Simulation summary

Formula  System  Functional  Result
ZnSe  point defect Al_{Zn}, charge +1, atom: Se with 1 Al at 2.41 Å and 3 Zn at 2.51 Å, 2.4 Å from the defect  DFT (r2SCAN)  ground-state partial charge on selenium from Bader analysis -1.06 e; defect-induced change in the Bader charge on selenium -0.26 e
2H-WSe2  Re_{W}-H_{i}, 2H polytype, experimental lattice constants, charge state 0  DFT (r2SCAN)  mean Bader charge per atom for 2 Se atoms lying 4.7 Å from the defect center -0.54 e